Simulation summary

* AlBaGeH (space group No. 156), under uniaxial strain of +1.5% in the [0001] direction, other dimensions fixed: TASK orientationally averaged effective hole mass (harmonic average) 0.888 m0